Computed values

At the DFT-PBE level, PdNiSi [P6̄2m, #189] shows a length of lattice vector a of 6.155 Å, a lattice parameter c of 3.504 Å, a D_calc of 8.372 g/cm³, an average nearest-neighbor distance of 2.380 Å and a minimum atomic pair distance r_min of 2.336 Å.
According to DFT-PBE, Sb substituting for S in a sheet of WS2 (under -2% of biaxial strain in its plane, 1 in 24) has a length of lattice vector a of 3.123 Å, a distance between the outermost atomic planes of 3.757 Å, a ⟨d⟩ from the doped site to its 3 NNs of 2.801 Å and a relative change in area per atom of 0.000 %.
According to DFT-PBE, SnGe [P6̄m2, #187] has a length of lattice vector a of 4.373 Å, a lattice parameter c of 7.211 Å, a D_calc of 5.321 g/cm³, an average nearest-neighbor distance of 2.600 Å and a smallest separation between two non-hydrogen atoms of 2.518 Å.
According to DFT-r2SCAN, In substituting for Ge (site 1 of 3) in Ge3SiO8 [P2] (1 in 6) has a length of lattice vector a of 4.329 Å, a unit-cell parameter b of 5.329 Å, a lattice parameter c of 4.809 Å, a ⟨d⟩ from the doped site to its 6 NNs of 2.099 Å and a volume change per atom of 5.296 %.
According to DFT-PBE, Si substituting for C in C [Fd-3m] (1 in 54) has a length of lattice vector a of 3.609 Å, a ⟨d⟩ from the doped site to its 4 NNs of 1.732 Å and a volume change per atom of 3.033 %.
According to r2SCAN+rVV10, GeO [P4/nmm, #129] has a length of lattice vector a of 3.554 Å and a lattice parameter c of 4.305 Å.
At the DFT-PBE level, Cl substituting for O in LaPO4 [I41/amd] (1 in 24) shows a length of lattice vector a of 7.408 Å, a lattice parameter c of 6.388 Å, an average distance from the dopant site to its nearest neighbor of 2.536 Å and a volume change per atom of 3.483 %.
At the DFT-PBEsol level, MgZnSSe [P3m1, #156] shows a length of lattice vector a of 4.003 Å, a lattice parameter c of 6.499 Å, a D_calc of 3.696 g/cm³, an average nearest-neighbor distance of 2.384 Å and an average distance d_avg from Zn to the 4 nearest atoms of 2.422 Å.